Computed values

Q: What does DFT (PBEsol) give for FeCoNi in Amm2 (-1.5% biaxial strain in the (001) plane)?
A: The longest Ni–neighbour distance in the first coordination sphere is 2.541 Å and the perpendicular strain ε<sub>⊥</sub> along the (001) normal is 1.540 %.

Q: What does DFT (PBE) give for Ni<sub>2</sub>GeSi in Pmn2<sub>1</sub> (-3.6% uniaxial strain along [100])?
A: The longest Ni–neighbour distance in the first coordination sphere is 2.964 Å and the mean ε<sub>trans</sub> is 1.749 %.

Task: estimate the DFT (PBEsol) result for Ni<sub>2</sub>AuSn in Cmcm (+2.4% biaxial strain in the (001) plane).
Answer: longest Ni–neighbour distance in the first coordination sphere 2.847 Å and perpendicular strain ε<sub>⊥</sub> along the (001) normal -2.386 %

Q: What does DFT (PBEsol) give for Ni3Cu4 in C2/m (+1% uniaxial strain along [010])?
A: The longest Ni–neighbour distance in the first coordination sphere is 2.513 Å and the mean ε<sub>trans</sub> is -0.330 %.

Q: What does DFT (PBE) give for NiPt3Si4 in Pm (+2.4% biaxial strain in the (001) plane)?
A: The longest Ni–neighbour distance in the first coordination sphere is 2.891 Å and the perpendicular strain ε<sub>⊥</sub> along the (001) normal is -2.290 %.

Q: What does DFT (PBEsol) give for CoNi3Ge2Si2 in Pm (+1.5% biaxial strain in the (001) plane)?
A: The longest Ni–neighbour distance in the first coordination sphere is 2.909 Å and the perpendicular strain ε<sub>⊥</sub> along the (001) normal is -1.477 %.

Task: estimate the DFT (PBEsol) result for RuNiGe<sub>2</sub> in P2<sub>1</sub>/m (+2.4% biaxial strain in the (001) plane).
Answer: longest Ni–neighbour distance in the first coordination sphere 2.560 Å and perpendicular strain ε<sub>⊥</sub> along the (001) normal -2.370 %

Task: estimate the DFT (PBEsol) result for CoNi<sub>4</sub>Si<sub>10</sub> in Immm (-1% biaxial strain in the (100) plane).
Answer: longest Ni–neighbour distance in the first coordination sphere 2.327 Å and perpendicular strain ε<sub>⊥</sub> along the (100) normal 0.876 %

Task: estimate the DFT (PBEsol) result for HfNiSi4 in P2/c (at 3 GPa).
Answer: longest Ni–neighbour distance in the first coordination sphere 2.423 Å and change in cell volume -2.853 %

Task: estimate the DFT (PBE) result for Pt<sub>2</sub>Ni<sub>2</sub>GeSi<sub>3</sub> in Pm (+1.5% uniaxial strain along [100]).
Answer: longest Ni–neighbour distance in the first coordination sphere 2.902 Å and mean ε<sub>trans</sub> -0.492 %

Q: What does DFT (PBEsol) give for RuNiSi<sub>2</sub> in P2<sub>1</sub> (-1% biaxial strain in the (001) plane)?
A: The longest Ni–neighbour distance in the first coordination sphere is 2.854 Å and the perpendicular strain ε<sub>⊥</sub> along the (001) normal is 0.951 %.

Q: What does DFT (PBEsol) give for PtPdNi2Si4 in Pm (+1.6% biaxial strain in the (001) plane)?
A: The longest Ni–neighbour distance in the first coordination sphere is 2.842 Å and the perpendicular strain ε<sub>⊥</sub> along the (001) normal is -1.572 %.

Q: What does DFT (PBEsol) give for delta-Ni<sub>5</sub>Ga<sub>3</sub> (-1% uniaxial strain along [001])?
A: The longest Ni–neighbour distance in the first coordination sphere is 2.612 Å and the mean ε<sub>trans</sub> is 0.381 %.

Task: estimate the DFT (PBE) result for CoNiCuSn in P2<sub>1</sub>/m (-1.5% uniaxial strain along [001]).
Answer: longest Ni–neighbour distance in the first coordination sphere 2.972 Å and mean ε<sub>trans</sub> 0.524 %

Task: estimate the DFT (PBE) result for PdNiGe2 in P21/m (-1% biaxial strain in the (001) plane).
Answer: longest Ni–neighbour distance in the first coordination sphere 2.960 Å and perpendicular strain ε<sub>⊥</sub> along the (001) normal 1.257 %

Task: estimate the DFT (PBEsol) result for MnP-type nickel germanide (+1.6% uniaxial strain along [100]).
Answer: longest Ni–neighbour distance in the first coordination sphere 2.791 Å and mean ε<sub>trans</sub> -0.580 %

Task: estimate the DFT (PBE) result for Co<sub>2</sub>Ni<sub>2</sub>GeSi<sub>3</sub> in Pm (+1.5% biaxial strain in the (001) plane).
Answer: longest Ni–neighbour distance in the first coordination sphere 2.824 Å and perpendicular strain ε<sub>⊥</sub> along the (001) normal -1.370 %

Task: estimate the DFT (PBEsol) result for Co<sub>3</sub>NiCu<sub>4</sub> in C2 (+1% biaxial strain in the (100) plane).
Answer: longest Ni–neighbour distance in the first coordination sphere 2.529 Å and perpendicular strain ε<sub>⊥</sub> along the (100) normal -0.646 %

Q: What does DFT (PBEsol) give for NiCu<sub>3</sub>Al<sub>3</sub> in Cm (-0.75% uniaxial strain along [010])?
A: The longest Ni–neighbour distance in the first coordination sphere is 3.075 Å and the mean ε<sub>trans</sub> is 0.418 %.

Q: What does DFT (PBE) give for FePtAuNi in Pmmm (at 4 GPa)?
A: The longest Ni–neighbour distance in the first coordination sphere is 2.751 Å and the change in cell volume is -2.044 %.

Task: estimate the DFT (PBE) result for Co<sub>3</sub>Ni<sub>2</sub>Si<sub>10</sub> in Immm (-1.2% uniaxial strain along [100]).
Answer: longest Ni–neighbour distance in the first coordination sphere 2.378 Å and mean ε<sub>trans</sub> 0.357 %

Q: What does DFT (PBEsol) give for CoPdNi<sub>2</sub> in Pmm2 (-2.4% biaxial strain in the (010) plane)?
A: The longest Ni–neighbour distance in the first coordination sphere is 2.564 Å and the perpendicular strain ε<sub>⊥</sub> along the (010) normal is 1.913 %.

Q: What does DFT (PBEsol) give for Fe<sub>2</sub>Pt<sub>2</sub>PdNi<sub>3</sub> in Pmm2 (-1.5% uniaxial strain along [001])?
A: The longest Ni–neighbour distance in the first coordination sphere is 2.665 Å and the mean ε<sub>trans</sub> is 0.554 %.

Q: What does DFT (PBE) give for MnFe<sub>2</sub>Co<sub>4</sub>Ni<sub>5</sub> in Pmm2 (+1.6% biaxial strain in the (001) plane)?
A: The longest Ni–neighbour distance in the first coordination sphere is 2.546 Å and the perpendicular strain ε<sub>⊥</sub> along the (001) normal is -1.947 %.

Task: estimate the DFT (PBEsol) result for CoNiSi<sub>2</sub> in P2<sub>1</sub> (-1% uniaxial strain along [100]).
Answer: longest Ni–neighbour distance in the first coordination sphere 2.740 Å and mean ε<sub>trans</sub> 0.327 %

Task: estimate the DFT (PBE) result for Fe<sub>2</sub>CoNi in Cm (at 2.5 GPa).
Answer: longest Ni–neighbour distance in the first coordination sphere 2.581 Å and change in cell volume -1.283 %

Task: estimate the DFT (PBEsol) result for Co3NiSi8 in Pmmm (+3% biaxial strain in the (001) plane).
Answer: longest Ni–neighbour distance in the first coordination sphere 2.359 Å and perpendicular strain ε<sub>⊥</sub> along the (001) normal -2.583 %

Q: What does DFT (PBE) give for Ir3Ni3Cd8 in C2/m (+0.8% biaxial strain in the (010) plane)?
A: The longest Ni–neighbour distance in the first coordination sphere is 3.221 Å and the perpendicular strain ε<sub>⊥</sub> along the (010) normal is -0.882 %.

Q: What does DFT (r2SCAN) give for PdNi3Si4 in Pm (+3.6% uniaxial strain along [001])?
A: The longest Ni–neighbour distance in the first coordination sphere is 2.832 Å and the mean ε<sub>trans</sub> is -1.210 %.

Q: What does DFT (PBE) give for RuCo<sub>2</sub>NiSi<sub>8</sub> in C2/m (at 9 GPa)?
A: The longest Ni–neighbour distance in the first coordination sphere is 2.345 Å and the change in cell volume is -4.613 %.

Q: What does DFT (PBEsol) give for VPtNi in Pmmm (+3% biaxial strain in the (001) plane)?
A: The longest Ni–neighbour distance in the first coordination sphere is 2.736 Å and the perpendicular strain ε<sub>⊥</sub> along the (001) normal is -1.961 %.

Task: estimate the DFT (PBE) result for Fe<sub>4</sub>Co<sub>3</sub>Ni in Cmmm (-0.75% uniaxial strain along [010]).
Answer: longest Ni–neighbour distance in the first coordination sphere 2.893 Å and mean ε<sub>trans</sub> 0.319 %